Computed values

Compound	System	Functional	Remark	Result
bare Nb(110) facet	reaction SiH4 → SiH3* + H* (dissociative adsorption), A = 1.23 nm² per surface cell	RPBE//r2SCAN+rVV10	not checked against measurements	reaction energy from separated reactants to product -1.79 eV; energy of reaction from isolated reactants to product, at the best site identified -2.02 eV
a-InGaZnO (In:Ga:Zn = 10:1:1)	In atom (neighbours O at 2.05, 2.07, 2.08 and 2.13 Å; nearest metal In at 3.19 Å; 2.28 Å from the defect) at an O vacancy (charge +2; the missing O was bonded to 4 In; nearest metals In at 2.3 Å, In at 2.5 Å, In at 2.5 Å, In at 3.1 Å and In at 3.6 Å)	HSE06 ΔSCF on r2SCAN geometries	not checked against measurements; a learned potential made the glass; without the cell's charged background, about 0.2 eV higher per unit of positive charge	ΔEB(In 3d) with respect to the pristine-film In average 0.77 eV
ScF3(100) (6-fold coordinated site)	reaction Sc* + 3 F* + HCOOH(g) → Sc vacancy + ScF2(HCOO)(g) + HF(g) at a top Sc atom (originally bonded to 6 F), surface area of 1.62 nm² per cell	HSE06-D3(BJ)//r2SCAN+rVV10	r2SCAN+rVV10 missed its lab check on which materials etch; includes a rearrangement of the surface; the vacancy's form may be peculiar to r2SCAN+rVV10	ΔE_overall per atom removed 4.70 eV
Si(100)-2×1 surface saturated with H–Si–Si–OH dimers, all oriented the same way within a row	Si atom (in a molecule with no bond to the surface; bonded to O and 3 C) of intact adsorbed SiMe3(OMe), 0.85 nm⁻² coverage	HSE06 ΔSCF on r2SCAN+rVV10 geometries	not checked against measurements; the surface is metastable, as it has a lower form	core-level Si 2p3/2 binding-energy shift (relative to Si bonded to O and 3 C in gaseous SiMe3(OMe)) -0.10 eV
SiH3CH3(ads) → SiH2CH3(ads) + H(ads) on C54 TiSi2(111) (Si termination, N(CH3)2 precoverage 3.7 nm⁻²)	in-plane cell area 1.36 nm²	optB88-vdW//rev-vdW-DF2	the same calculation in rev-vdW-DF2 missed its lab check on clean surfaces' barriers; the barrier may be too high, as the path starts above the reactants' lowest state; the layer rearranges into a higher form than its reference, and a lower one may exist	ETS − EIS, with the adsorbed reactant as initial state 0.76 eV; reverse activation barrier from the separately adsorbed products 0.81 eV; Ea,app (from the gas-phase reactant) 0.36 eV
Al_2 cluster on the clean RuO2(110) surface	lowest total energy among the structures sampled, no cluster-surface reaction	RPBE	the same calculation in r2SCAN+rVV10 missed its lab check; rests on an intact structure that is metastable against reacting with the surface; the slab's magnetism may be an artefact	average adatom–adatom binding energy per atom of the cluster, isolated-adatom reference (positive = attractive) 0.37 eV; energy required to detach a single atom from the cluster onto the bare surface as an isolated adatom 0.74 eV; energy per atom relative to the bulk metal -1.13 eV; average binding energy per atom of the supported cluster, free-atom reference (positive = bound) 4.28 eV
shorted Hf0.5Zr0.5O2 FeCAP (Pca21 phase, (001) orientation) with RuAl(110) on both sides	d = 8 cation planes, ordered, CsCl-type RuAl strained to the film, ideal abrupt interfaces, one domain, P counted from cubic fluorite, top-interface coverage of 1/2 added N per outermost cation, polarized away from the top interface	TASK on r2SCAN+rVV10 geometries	not checked against measurements	through-thickness electric field in the film (positive along P, negative against it) -0.4 MV/cm
V-substituted SiGe (F-43m, 1.56% V occupancy on the Si site, 3.7×10²⁰ cm⁻³)	ordered alloy, periodically repeated neutral dopants, lattice constants fixed at the undoped r2SCAN values, no SOC	LAK on r2SCAN geometries	the same calculation in HSE06 missed its lab check	optical effective mass m*_opt (undoped host, rigid bands, same hole concentration) 0.314 m_0; bare plasma energy for the same number of holes in the rigid bands of the undoped host 1.27 eV